According to DFT-PBEsol, ordered K0.6Na0.4Cl (Immm) (uniaxially strained by +1% along [010], zero transverse strain) has an avg. NN distance rNN of 2.906 Å, a shortest Cl–neighbor distance in the first coordination shell of 2.780 Å and a maximum distance from Cl to its first-shell neighbors of 3.121 Å.
According to DFT (r2SCAN), Ta3Ge4Si2 (C2) (applied [010]–[001] shear of +1.5%) has an avg. NN distance rNN of 2.604 Å, a shortest Ge–neighbor distance in the first coordination shell of 2.607 Å and a maximum distance from Ge to its first-shell neighbors of 3.385 Å.
According to DFT-PBE, a 2D sheet of PbPS3 (biaxial in-plane strain ε = +1%) has an avg. NN distance rNN of 2.250 Å, a distance between the outermost atomic planes of 3.419 Å, a shortest S–neighbor distance in the first coordination shell of 2.053 Å and a maximum distance from S to its first-shell neighbors of 2.053 Å.
At the DFT (r2SCAN) level, a sheet of Bi2Se3 shows an avg. NN distance rNN of 2.903 Å, a distance between the outermost atomic planes of 6.995 Å, a length of lattice vector a of 4.156 Å and a first-shell ⟨d⟩ at the Se site of 2.974 Å.
According to DFT-PBEsol, a 2D sheet of ordered Zr0.5Ti0.5Se2 (biaxial in-plane strain ε = -0.5%) has an avg. NN distance rNN of 2.572 Å, a distance between the outermost atomic planes of 3.198 Å, a shortest Ti–neighbor distance in the first coordination shell of 2.556 Å and a maximum distance from Ti to its first-shell neighbors of 2.557 Å.
At the DFT-PBEsol level, Ga2AlAs3 (P3m1) ((0001)-plane biaxial strain: +3%, cell clamped out of plane) shows an avg. NN distance rNN of 2.489 Å, a shortest Al–neighbor distance in the first coordination shell of 2.485 Å and a maximum distance from Al to its first-shell neighbors of 2.517 Å.
At the DFT-PBEsol level, CaCd2As2 (P-3m1) (keeping the CaCd2Sb2 lattice) shows an avg. NN distance rNN of 2.908 Å and an average of the 7 shortest interatomic distances from the As site of 3.019 Å.
According to DFT-PBEsol, α-gallium(III) nitride (uniaxially strained by +2% along [1-100], zero transverse strain) has an avg. NN distance rNN of 1.957 Å, a shortest Ga–neighbor distance in the first coordination shell of 1.957 Å and a maximum distance from Ga to its first-shell neighbors of 1.965 Å.
At the DFT-PBEsol level, ordered PbHf0.5Ti0.5O3 (Pmm2) ((001)-plane biaxial strain: +1%, cell clamped out of plane) shows an avg. NN distance rNN of 2.043 Å, a shortest O–neighbor distance in the first coordination shell of 1.757 Å and a maximum distance from O to its first-shell neighbors of 2.236 Å.
According to r²SCAN+D3(BJ), Sb4SeTe5 (P1) (+3% biaxial strain in the (100) plane, other dimensions held) has an avg. NN distance rNN of 2.942 Å, a shortest Sb–neighbor distance in the first coordination shell of 2.733 Å and a maximum distance from Sb to its first-shell neighbors of 3.322 Å.
At the DFT-PBE level, AgPb3 (Pm-3m) (keeping the AgSb3 lattice) shows an avg. NN distance rNN of 3.309 Å and an average of the 12 shortest interatomic distances from the Pb site of 3.309 Å.
At the DFT-PBEsol level, a 2D sheet of Hf2PtSnS8 shows an avg. NN distance rNN of 2.482 Å, a distance between the outermost atomic planes of 3.014 Å, a length of lattice vector a of 3.586 Å, a lattice parameter b of 12.10 Å and an average of the 6 shortest interatomic distances from the Pt site of 2.421 Å.